Compound	Symmetry	System	Functional	Remark	Result
MgNiSi₃	I4mm, no. 107	-	r2SCAN-L	-	DOS near E_F (about ±0.4 eV) 0.332 states/eV per atom
PbTe₃	P4/nmm, no. 129	Bi-for-Pb substitution, 1 in 8	r2SCAN-L	-	DOS near E_F (about ±0.4 eV) 0.464 states/eV per atom
MgLa₂Ni₄Sb₃	P4̄m2, no. 115	neutral Sb vacancy (4-fold site), 30-atom cell	LDA	-	DOS near E_F (about ±0.4 eV) 0.742 states/eV per atom
Pd2PTe3	P-3m1	-	optB88-vdW	-	DOS near E_F (about ±0.4 eV) 0.460 states/eV per atom
TaTi3C4	Cmmm	-	MS-PBEl	-	DOS near E_F (about ±0.4 eV) 0.221 states/eV per atom
alpha-Pt₂Si	-	Mn-for-Pt substitution, 1 in 16	AM05	-	DOS near E_F (about ±0.4 eV) 0.323 states/eV per atom
Pd₂AgSn	P4/mmm, no. 123	-	r2SCAN	-	DOS near E_F (about ±0.4 eV) 0.469 states/eV per atom
PtCoO₂ delafossite	-	Pb-for-Co substitution, 1 in 7	LDA	-	DOS near E_F (about ±0.4 eV) 0.384 states/eV per atom
La₄PdPS₂	P2/m, no. 10	-	PBEsol	-	DOS near E_F (about ±0.4 eV) 0.600 states/eV per atom; G_Hill 34.69 GPa; Young's modulus (Voigt–Reuss–Hill average) 90.86 GPa; Poisson's ratio (Voigt–Reuss–Hill average) 0.310; longitudinal sound velocity v_l (polycrystalline) 4.534 km/s; transverse wave speed c_T in a polycrystalline solid 2.381 km/s
MgTi₂Pd₄Zn	R3̄m, no. 166	neutral Pd on the Mg site, 32-atom cell	LDA	-	DOS near E_F (about ±0.4 eV) 0.872 states/eV per atom
Mn2FeAl	F-43m	neutral Al vacancy, 32-atom cell	r2SCAN	-	DOS near E_F (about ±0.4 eV) 0.865 states/eV per atom; spin polarisation near the Fermi level -48.20 %
D024 TiPt₃	P6₃/mmc, no. 194	Na-for-Pt substitution (site 1 of 2), 8.33% Na	r2SCAN+D3(BJ)-ATM	doubtful: the average over energy may be far from the value at the Fermi level itself, and can even change the other way	DOS near E_F (about ±0.4 eV) 0.482 states/eV per atom